DFT results

bare α-quartz SiO2(0001), closed by siloxane bridges, recoil ejection of O from the surface, kick along the outward normal to the O atom, which has 2 O-Si bonds to the surface and is outermost, 1.44 nm² cell at 0 K, one trajectory after a recoil of 10.5 eV | r²SCAN molecular dynamics | greatest force pulling the O back 7.82 eV/Å | rise of the O at the greatest force 0.89 Å | angle of its flight from the normal (as the O comes clear) 41 degrees | kinetic energy of its lateral motion (as the O comes clear) 0.18 eV | kinetic energy of the slab (as the O comes clear) 1.10 eV | largest displacement in the slab (as the O comes clear) 0.71 Å
Mo (110), bare, reaction Mo(CO)6 → Mo(CO)5* + CO* at a full inhibitor layer of (dimethylamino)trimethylsilane (bound by SiMe3(NMe2) → SiC5H14N* + ½ H2; 2.0 per nm²), less one molecule per cell,, 1.54 nm² cell | rev-vdW-DF2//r²SCAN+rVV10 (remark: not checked against measurements) | reaction energy (from the separated reactants to the adsorbed products) -5.48 eV
SiO adsorbed on Si-terminated NiSi2(111) | r²SCAN+rVV10//rev-vdW-DF2 (remark: the same calculation in rev-vdW-DF2 missed its lab check) | adsorption energy (negative if bound) -2.98 eV | formation energy (against H2O(g), SiH4(g) and H2(g)) -1.23 eV
rutile (TiO$_{2}$), H$_{\mathrm{i}}$–H$_{\mathrm{i}}$, charge +2, C1 symmetry, local vibrational mode: the highest of 4, mainly a stretch of O-H | RPBE at r²SCAN's lattice (remark: the perfect host has unstable modes in r2SCAN) | harmonic wavenumber 3429 cm-1
wurtzite AlN with In on 16.7% of the cation sites, stress-free, one quasi-random Al40In8N48 cell | r²SCAN+rVV10 | static permittivity perpendicular to c (at fixed strain) 8.40 | static permittivity along c (at fixed strain) 9.78
(Al, Li) co-doped rutile TiO$_{2}$ (2 Ti-site Al and 2 interstitial Li in 8 f.u.), lowest arrangement found, stress-free, space group C2, the ideal rutile cell's axes a ≤ b | DFT-LDA (remark: the same calculation in PBEsol on the r2SCAN+rVV10 structure missed its lab check) | optical permittivity along a 5.51 | optical permittivity along b 5.56 | optical permittivity along c 6.57
an isolated pair of neutral O and Ba atoms, lowest electronic state found, head-on collision, by centre-of-mass energy | scalar-relativistic LDA (remark: not checked against measurements) | distance of closest approach (at 1 eV) 1.390 Å | distance of closest approach (at 3 eV) 1.353 Å | distance of closest approach (at 10 eV) 1.261 Å | distance of closest approach (at 30 eV) 1.119 Å | distance of closest approach (at 100 eV) 0.917 Å | distance of closest approach (at 300 eV) 0.699 Å
gas-phase dissociation TaCl(NMe2) → TaCl + NMe2 | PBE0-D3(BJ)//ωB97X-D3(BJ) (remark: not checked against measurements; a ground state's spin is unsure) | bond dissociation energy at 0 K 4.30 eV
amorphous Al$_{2}$O$_{3}$ with 7.2×10¹⁴ OH/cm², reaction pyrrole → NC4H4* + H* (by N-H scission), 1.11 nm² cell, gas at 10 Pa | transition-state theory on rev-vdW-DF2//r²SCAN+rVV10 (remark: this method missed its lab check on sticking probabilities; includes a surface proton's move; one patch of a glass that a learned potential made; the slab has a lower form; with estimated vibrations) | log10 of the rate constant of the reaction from the adsorbed state in s⁻¹ (250 °C) -1.7
amorphous In-Ga-Zn oxide (In:Ga:Zn = 5:1:3), Zn atom (bonded to 4 O; 2.39 Å from the defect) at interstitial H (charge +1; as a hydroxyl; nearest metals Zn at 2.4 Å, In at 2.6 Å, Ga at 2.6 Å, In at 2.8 Å and In at 3.1 Å) | HSE06 on r²SCAN geometries (remark: such values missed their lab check; a learned potential made the glass; the sign means little, as η is near 1) | quadrupole coupling C_Q of ⁶⁷Zn 25.7 MHz
the reaction MoO2(NH)Cl2* → MoO2(NH)Cl* + Cl* on Mo/N-terminated β-Mo2N(001) | harmonic transition-state theory on rev-vdW-DF2 (remark: this method missed its lab check on barriers) | log10 of the forward rate constant in s⁻¹ (200 °C) 11.9 | log10 of the forward rate constant in s⁻¹ (300 °C) 12.1 | log10 of the forward rate constant in s⁻¹ (400 °C) 12.3
Si-terminated NbSi$_{2}$(10$\bar{1}$2) slab with one O atom substituted for Si in its uppermost atomic plane, O relaxes off the site | r²SCAN+rVV10 on rescaled rev-vdW-DF2 geometries (remark: the same calculation in rev-vdW-DF2 missed its lab check on pure metals) | substitution energy (O taken from gaseous H2O minus H2, Si returned to solid Si) -0.44 eV | segregation energy (from the like site 4.1 Å deep, negative if this site is favored) -3.09 eV
gaseous PBr3, name: phosphorus tribromide | PBE0-D3(BJ)//ωB97X-D3(BJ) | vertical ionization energy 9.69 eV
rhombohedral Bi in R$\bar{3}$m, mode I cleavage on (01$\bar{1}$2), A7 structure | r2SCAN meta-GGA (remark: this method missed its lab check; may depend on the slab's thickness; leaves out plastic flow and lattice trapping) | Griffith mode-I fracture toughness (lowest over the crack front's directions) 0.143 MPa m^0.5 | Griffith mode-I fracture toughness (highest over the crack front's directions) 0.152 MPa m^0.5
tetragonal ZrO$_{2}$, B$_{\mathrm{O}}$ defect, in the growth that favours it most, with chemical potentials relative to the elements of -1.35 eV for B and -5.34 eV for O | r²SCAN with HSE06 band edges (remark: an unsure finite-size correction; not checked against measurements) | formation energy with Fermi level at valence band top (charge +5) -17.77 eV | formation energy with Fermi level in mid gap -3.50 eV
Br–Hg pair (neutral atoms, isolated), lowest electronic state found, classical scattering by the repulsive part of the potential, by centre-of-mass energy | scalar-relativistic r²SCAN (remark: not checked against measurements) | momentum-transfer cross section (at 100 eV) 5.10 Å² | momentum-transfer cross section (at 300 eV) 3.31 Å² | momentum-transfer cross section (at 1000 eV) 1.90 Å² | momentum-transfer cross section (at 3000 eV) 1.04 Å²
NaCl in Fm-3m, cleavage on the (111) plane, cut between atomic planes 1.62 Å apart, with Na outermost on one side and Cl on the other | r2SCAN meta-GGA | traction (at a rigid opening of 0.15 Å) 3.14 GPa | traction (at a rigid opening of 0.3 Å) 5.85 GPa | traction (at a rigid opening of 0.45 Å) 7.84 GPa | traction (at a rigid opening of 0.6 Å) 9.42 GPa | traction (at a rigid opening of 0.8 Å) 10.9 GPa | traction (at a rigid opening of 1.05 Å) 11.7 GPa
the aqueous cleavage of the Si-N bond of Si(OSi(OH)3)(OH)2-NHSiH3 (a cluster model of nitride with silica on it) by water, 3 further explicit waters, in pure water, associative path | r²SCAN-D4/SMD//B3LYP-D4 (remark: this method missed its lab check; the change with temperature is unreliable; ωB97M-V's Si-N barriers are far below those from measured etch rates) | log10 of the Eyring rate per bond in s⁻¹ (80 °C, in pure water) 1.7 | log10 of the Eyring rate per bond in s⁻¹ (160 °C, in pure water) 1.9
tetragonal TiAl in P4/mmm, substrate-free layer, 3.05 nm thick, parallel to the (001) plane, indices of the four-atom cell, 15 atomic layers, both faces Al-terminated, 300 K, current along [1-10] | RPBE on rescaled r²SCAN geometries (remark: not checked against measurements) | ballistic conductance per width (Fermi level shifted by -0.2 eV) 30.4 G₀/nm | ballistic conductance per width (Fermi level shifted by -0.1 eV) 30.4 G₀/nm | ballistic conductance per width (Fermi level shifted by +0.1 eV) 25.0 G₀/nm | ballistic conductance per width (Fermi level shifted by +0.2 eV) 23.1 G₀/nm
amorphous Si$_{3}$N$_{4}$ network, one Ar atom, at one cell's bottleneck, in a ring of 7 Si and 7 N atoms, centred 1.15 Å from the nearest atom of the undisturbed glass, closest contact Ar to N 2.51 Å, at the transition state | r²SCAN+rVV10 (remark: a learned potential made the glass; bonds of the glass change; a lower path may be missing) | harmonic wavenumber of the guest with the glass held still (highest mode) 330 cm-1 | harmonic wavenumber of the guest with the glass held still (2nd highest mode) 280 cm-1
amorphous multicomponent oxide with In, Ga and Zn cations in a mole ratio of 1:1:4, O atom (bonded to 1 In, 1 Ga and 1 Zn; to 2 In, 1 Ga and 1 Zn without the defect; 3.82 Å from the defect) at interstitial H (charge -1; as H on metal; nearest metals Zn at 1.7 Å, In at 1.8 Å, Zn at 2.6 Å, Ga at 3.2 Å and Zn at 3.2 Å) | HSE06 on r²SCAN geometries (remark: such values missed their lab check; a learned potential made the glass; usually not the lowest form at this charge) | quadrupole coupling C_Q of ¹⁷O 4.53 MHz
one Rh atom on free-standing pristine monolayer 1H-TaS2 | RPBE on rev-vdW-DF2 geometries (remark: the same calculation in r2SCAN+rVV10 missed its lab check) | binding energy (at its deepest site, against the free atom, positive if bound) 3.95 eV | energy relative to the free atom (at the transition state for passing through) -1.03 eV
gaseous SiMe2(OSiMe3)⁺, singlet, cation of: dimethyl(trimethylsiloxo)silicon | ωB97X-D3(BJ) | Hirshfeld charge on the central Si atom 0.74 e | Hirshfeld charge on each methyl ligand 0.09 e | Hirshfeld charge on the trimethylsiloxo ligand 0.07 e
h-BN-like GaN with 8.33% Lu substitution on the cation sublattice, layers constrained to be planar, clamped to the wurtzite phase's (0001) plane at +1% biaxial strain, one quasi-random Ga44Lu4N48 cell | r²SCAN+rVV10 | effective coordination number of Ga 3.1 | mean bond length of Ga 1.869 Å | effective coordination number of Lu 4.3 | mean bond length of Lu 2.142 Å | effective coordination number of N 3.0 | mean bond length of N 1.878 Å
transition state for the gas-phase reaction of WCl$_{5}$ with Si(OH)(OSiH$_{3}$)$_{3}$ to give W(OSi(OSiH$_{3}$)$_{3}$)Cl$_{4}$ and HCl, doublet path; second reactant: a molecular model of a lone silanol; surface modeled: silica | ωB97X-D3(BJ) | magnitude of the imaginary frequency 986 cm-1 | total Hirshfeld charge on the first reactant's atoms 0.03 e | net spin population on the first reactant's atoms 0.99
aqueous cleavage of the Si-N bond of Si(OPO(OH)2)(OH)2-NHSiH3 (a cluster model of nitride in phosphoric acid) by HF, 3 further explicit waters, etchant at 1 mol/L, associative path | PBE0-D3(BJ)/SMD//B3LYP-D4 (remark: this method missed its lab check) | Gibbs energy of the reactant complex relative to the separated reactants (25 °C) -21.2 kJ/mol | Gibbs energy of the first transition state relative to the separated reactants (Si-F forms, 25 °C) 11.3 kJ/mol | Gibbs energy of the intermediate relative to the separated reactants (adduct, 25 °C) -39.0 kJ/mol | Gibbs energy of the second transition state relative to the separated reactants (Si-N breaks, 25 °C) -22.7 kJ/mol | Gibbs energy of the product complex relative to the separated reactants (25 °C) -78.0 kJ/mol
2H-MoSe$_{2}$, Ru$_{\mathrm{i}}$ defect | DD-RSH-CAM (remark: a lower state may be missing; this method missed its lab check on levels) | emission width at 300 K (electron capture at charge +1) 0.17 eV
w-GaN with Be at 6.25% of the metal sites and charge-balancing vacancies at 2.08% of the N sites, stress-free, one quasi-random Ga45Be3N47 cell, single domain | r²SCAN+rVV10 (remark: not checked against measurements) | piezoelectric constant e33 0.79 C/m² | piezoelectric constant e31 -0.40 C/m² | piezoelectric constant e15 -0.28 C/m² | piezoelectric constant e31,f of a clamped film -0.59 C/m²
amorphous InGaZnO4, In atom (bonded to 5 O; 3.92 Å from the defect) at interstitial H (charge -1; as H on metal; nearest metals Zn at 1.6 Å, Zn at 1.8 Å, Ga at 2.6 Å, Zn at 2.7 Å and In at 3.2 Å) | r2SCAN meta-GGA (remark: not checked against measurements; a learned potential made the glass; usually not the lowest form at this charge; without the cell's charged background, about 0.2 eV higher per unit of positive charge; with the core hole its sign may differ) | initial-state In 1s binding-energy shift (relative to its element's mean in the defect-free film) -0.20 eV | initial-state In 1s binding-energy shift (relative to the same atom without the defect) 0.04 eV
an N vacancy near the interface of pseudomorphic Al0.25Ga0.75N on GaN(0001), 6.1 Å into the Al0.25Ga0.75N from interface 1, the Ga face, (0001), of GaN against Al0.25Ga0.75N, at a site bonded to 1 Al + 3 Ga | HSE06 hybrid DFT (remark: one site in one model; this method missed its lab check) | transition level above valence band of GaN (+3/+1) 0.50 eV | transition level below conduction band of GaN (+3/+1) 2.71 eV | transition level above valence band of Al0.25Ga0.75N (+3/+1) 0.66 eV | transition level below conduction band of Al0.25Ga0.75N (+3/+1) 3.06 eV | transition level above valence band of GaN (+1/0) 3.15 eV | transition level below conduction band of GaN (+1/0) 0.06 eV
Na–Bi pair (neutral atoms, isolated), lowest electronic state found, head-on collision, by centre-of-mass energy | scalar-relativistic r²SCAN (remark: not checked against measurements; lacks spin-orbit coupling, which matters here) | distance of closest approach (at 1 eV) 2.178 Å | distance of closest approach (at 3 eV) 1.978 Å | distance of closest approach (at 10 eV) 1.649 Å | distance of closest approach (at 30 eV) 1.341 Å | distance of closest approach (at 100 eV) 1.046 Å
bare (111)-oriented aluminum surface, surface Al atom (bonded to 6 Al, and to N of the adsorbate; 0.4 Å above the adsorbate-free surface's top heavy atom) beside intact adsorbed pyridine, coverage 0.91 per nm² | r²SCAN ΔSCF on r²SCAN+rVV10 geometries (remark: its lab check passed, but had no case like this) | core-level Al 2p3/2 binding energy (from the Fermi level, calibrated to one measured line) 73.09 eV | core-level Al 2p3/2 binding-energy shift (relative to the substrate's own line) 0.44 eV | initial-state part of the Al 2p3/2 shift (relative to the substrate's own line) 0.43 eV | final-state (screening) part of the Al 2p3/2 shift (relative to the substrate's own line) 0.01 eV